ZrSnS4, nanosheet by HSE → calculated energy gap 1.14 eV
Tl2LiInCl6 (space group #164), +1% axial strain in the [0001] direction by HSE06@PBE → calculated energy gap 4.86 eV
TaWMo3As5 (space group #156), cell parameters taken from TaWMo3P5 by GGA-PBEsol → calculated energy gap 0.00 eV
K2TaNbO6 (space group R3m), -2.25% biaxial strain in the (0001) plane by GW (G₀W₀@PBE) → calculated energy gap 3.37 eV; vs observed: unstrained KTa0.5Nb0.5O3 (alloy): band gap = 3.6 eV
Ge-IV, (110) biaxial strain, ε = +3% by GGA-PBEsol → calculated energy gap 0.00 eV
VN (space group P-6m2), on the lattice of NbN by GGA-PBE → calculated energy gap 0.00 eV; vs observed: unstrained VN (NaCl type, Fm-3m): band gap = 0 eV (a metal, no gap)
In2GaSe3 (space group #12), (001) biaxial strain, ε = -3% by DFT-LDA → calculated energy gap 0.91 eV
rock-salt PbSe by GGA-PBE → calculated energy gap 0.15 eV; vs observed: band gap = 0.27 eV (halite)
HfZr2Ti3N6 (space group #8), (001) biaxial strain, ε = +3% by optB88-vdW → calculated energy gap 0.00 eV
Ti2Hf3Nb2C7 (space group #44), at a pressure of 20 GPa by GGA-PBEsol → calculated energy gap 0.00 eV
ordered In0.5Al0.5Sb (space group #160), at a pressure of 8 GPa by GGA-PBEsol → calculated energy gap 0.66 eV
TiTaSi4 (space group #22), -2.4% axial strain in the [100] direction by GGA-PBE → calculated energy gap 0.00 eV